r²SCAN+rVV10 gives MgLaLuO4 in I4mm a directional harmonic mean hole mass ⟨1/m<sub>h</sub>*⟩⁻¹ of 2.476 mₑ. PW91 predicts that AuGeN in P6<sub>3</sub>mc has a N(E) within ~0.2 eV of E<sub>F</sub> of 0.200 states/eV per atom. rigid-ion Morse (force field) gives Nd2ZnTiO6 in P4/mmm a VRH shear modulus G of 84.65 GPa, an E<sub>VRH</sub> of 213.7 GPa, a single-crystal elastic constant C11 of 287.6 GPa, a single-crystal elastic constant C12 of 92.19 GPa, a single-crystal elastic constant C13 of 92.72 GPa and a single-crystal elastic constant C33 of 225.4 GPa. DFT (PBE) gives Ni<sub>5</sub>Fe<sub>3</sub> in Pmm2 an a-axis lattice constant of 2.515 Å, a cell parameter along the b axis of 7.055 Å, a lattice parameter c of 5.081 Å, a density of 8.491 g/cm^3 and an average distance from each atom to its closest neighbor of 2.490 Å.